| Compound | Symmetry | Method | Electronic DOS in a window of about ±0.4 eV centered on the Fermi energy [states/eV per atom] |
|---|---|---|---|
| CaCu$_2$Al$_2$ | I4/mmm, no. 139 | HISS | 0.371 |